First-principles data

We ran r2SCAN on Ba₃O₁₉V₆ in P1, triclinic and found that its bulk modulus is 40 GPa.

When the zinc chromium oxide Zn₁₃CrO₁₄ in P1, triclinic is calculated with PBEsol, the bulk modulus is 139 GPa.

When the magnesium scandium zirconium telluride MgSc₂ZrTe₆ in P3̄1m, trigonal is calculated with r²SCAN+rVV10, the bulk modulus is 34 GPa.

We ran r2SCAN on C₂Se₂Th₂Ti in I4/mmm, tetragonal and found that its bulk modulus is 112 GPa.

When BaCu2Si in P63/mmc is calculated with r2SCAN, the bulk modulus is 65 GPa.

When As₂S₂Se in P2₁/c, monoclinic is calculated with r²SCAN+rVV10, the bulk modulus is 20 GPa.

We ran r²SCAN+rVV10 on Na2Zr3As3S2 in I4/mmm and found that its bulk modulus is 76 GPa.

We ran r2SCAN on the palladium tungsten sulfide PdW₄S₈ in P6₃mc, hexagonal and found that its bulk modulus is 78 GPa.

When Rh₄Sb₃Te₅ in R3, rhombohedral is calculated with r²SCAN+rVV10, the bulk modulus is 115 GPa.

We ran r2SCAN on the ruthenium zinc hydride RuZn₃H in Imma, orthorhombic and found that its bulk modulus is 146 GPa.

We ran r²SCAN+rVV10 on AlAs₃Ga₂Ge₃O₁₈ in P312, trigonal and found that its bulk modulus is 228 GPa.

We ran r2SCAN on the Mg-Pt-Au-Be compound Mg₃Pt₃Au₂Be in P6̄2m, hexagonal and found that its bulk modulus is 137 GPa.

We ran r²SCAN+rVV10 on AlGaLi₂S₅Zn in C2, monoclinic and found that its bulk modulus is 56 GPa.

When Ni2V2O7 in P-3 is calculated with r²SCAN+rVV10, the bulk modulus is 94 GPa.

We ran r²SCAN+rVV10 on the thallium niobium oxide Tl₂Nb₄O₁₁ in C2, monoclinic and found that its bulk modulus is 76 GPa.

When the Ta-Al compound Ta₆Al₇ in R3̄m, rhombohedral is calculated with r2SCAN, the bulk modulus is 171 GPa.

We ran PBEsol on the Ca-Fe-Ni compound CaFe₂Ni₃ in P6/mmm, hexagonal and found that its bulk modulus is 136 GPa.

We ran r2SCAN on the Pd-Tl compound Pd₁₃Tl₃ in Pmm2, orthorhombic and found that its bulk modulus is 154 GPa.

We ran r2SCAN on Hf4Ta4Si9As3SeS3 in P4mm and found that its bulk modulus is 141 GPa.

When the osmium beryllium silicide OsBeSi in P3₁12, trigonal is calculated with r2SCAN, the bulk modulus is 259 GPa.

We ran r²SCAN+rVV10 on the chromium tungsten molybdenum oxide CrW₂Mo₂O₁₅ in P1̄, triclinic and found that its bulk modulus is 43 GPa.

When the gadolinium tungsten nitride GdWN₃ in Pna2₁, orthorhombic is calculated with r2SCAN, the bulk modulus is 198 GPa.

We ran r2SCAN on CuLa₂LiO₂Se₂ in P4̄m2, tetragonal and found that its bulk modulus is 73 GPa.

We ran r2SCAN on the magnesium hafnium selenide MgHfSe₃ in P6₃22, hexagonal and found that its bulk modulus is 83 GPa.